Y3RhZn2 (P4/mmm) by PET-OMat-S (machine-learned potential) -> heat of formation -0.54 eV/atom
ZrCoNiZn (F-43m) by PET-OMat-S (machine-learned potential) -> heat of formation -0.33 eV/atom
tetragonal Al3BCr8 (P422, No. 89), in the unit cell of W8Al3B by r²SCAN -> calculated VBM–CBM gap 0.00 eV
rhombohedral As2CaLi4 (R-3m, No. 166) by optB88-vdW -> cell volume per atom 18.1 Å^3/atom
Hf3TiSe5Te3 (P3m1), at 4 GPa by HISS -> calculated VBM–CBM gap 0.00 eV
rhombohedral AuGaMgSr (R3m, No. 160) by HSE -> heat of formation -0.44 eV/atom
orthorhombic BaO3Sn (Cmcm, No. 63) by r²SCAN -> K0 135 GPa; vs lab value: BaO3Sn (cubic, Pm-3m): bulk modulus = 146 GPa (ceramic)
tetragonal As2In3Sb (I-4m2, No. 119) by r²SCAN -> density 5.559 g/cm³, mean distance to the closest neighbouring atom 2.691 Å, cell length a 4.432 Å, unit-cell edge length c 18.73 Å, average nearest-neighbor distance at the 4-coordinate Sb site 2.798 Å
cubic Nb3Ti (Fm-3m, No. 225) by r2SCAN-L -> DOS within ~0.2 eV of EF 1.877 states/eV per atom, mean Fermi velocity ⟨vF⟩ 3.916 10⁵ m/s
orthorhombic AsBe4P3Ra2 (Amm2, No. 38) by HSE -> highest zone-center phonon frequency of the computed cell 567.0 1/cm, excess enthalpy over a mechanical mixture of I4/mmm RaBe2P2 and I4/mmm RaBe2As2 2.307 meV atom⁻¹
tetragonal Au2BGaS4 (I-4, No. 82) by r²SCAN -> heat of formation -0.32 eV/atom
hexagonal HfMoSe2Te2 (P-6m2, No. 187) by PBEsol+DMFT -> largest long-lived d-shell local moment in the paramagnetic state 0.109 Bohr magnetons, largest instantaneous d-shell magnetic moment 1.820 Bohr magnetons, quasiparticle mass enhancement 1.055
SrTiO3 (Pnma), on the lattice of CaTiO3 by r²SCAN -> highest zone-center phonon frequency of the computed cell 918.1 1/cm
tetragonal CaNiSi (P4/nmm, No. 129) by GGA-PBEsol -> DOS within ~0.2 eV of EF 0.651 states/eV per atom, G_Hill 41.50 GPa, E_VRH 103.4 GPa, second-order elastic constant C11 152.8 GPa, second-order elastic constant C12 27.95 GPa, second-order elastic constant C13 44.38 GPa
orthorhombic CoLaY (Immm, No. 71), at 6 GPa by GGA-PBEsol -> lowest Γ-point phonon frequency excluding acoustic modes (imaginary reported as negative) 64.26 1/cm
tetragonal GaMnNiRu (I-4m2, No. 119) by SCAN+rVV10 -> calculated VBM–CBM gap 0.00 eV